Calculated properties

* AuInGa₂ in #123: HSE06 (remark: doubtful) average v_F 11.21 10⁵ m/s
* Ti2ZrC in C2/m: optB88-vdW (remark: doubtful) average v_F 2.242 10⁵ m/s
* MoAl in #227: r2SCAN (remark: doubtful) average v_F 4.580 10⁵ m/s
* MoAg in #11: MS-PBEl (remark: doubtful) average v_F 4.870 10⁵ m/s
* Sc₂ZrZn in #123: r2SCAN average v_F 2.499 10⁵ m/s, free-carrier plasma energy averaged over all directions 3.306 eV, ab-plane unscreened plasma frequency 3.638 eV, Drude plasma frequency for light polarized along c 2.513 eV, basal-plane ρλ 11.38 10⁻¹⁶ Ω m², ρ_0λ along c 23.23 10⁻¹⁶ Ω m²
* Sc2InS in R3m: HSE06 (remark: doubtful) average v_F 4.896 10⁵ m/s
* SnCu in #166: r2SCAN (remark: doubtful) average v_F 13.08 10⁵ m/s
* BaSrPt in I4mm: r2SCAN (remark: doubtful) average v_F 2.996 10⁵ m/s
* NiAu₃ in #123: WC (remark: doubtful) average v_F 4.154 10⁵ m/s
* In₂CuAu in #38: MS-B86bl (remark: doubtful) average v_F 10.35 10⁵ m/s
* TiNbMoCo in #216: PBEsol (remark: doubtful) average v_F 3.071 10⁵ m/s
* BaLa2Ru in R3m: vdW-DF-cx (remark: doubtful) average v_F 2.549 10⁵ m/s
* Zn₃Ge in #221: rev-vdW-DF2 (remark: doubtful) average v_F 12.67 10⁵ m/s
* AuPbAs in #156: TM (remark: doubtful) average v_F 8.835 10⁵ m/s
* Ba₂SrNa in #216: r2SCAN (remark: doubtful) average v_F 2.499 10⁵ m/s
* AuCa in #63: PBEsol (remark: doubtful) average v_F 5.161 10⁵ m/s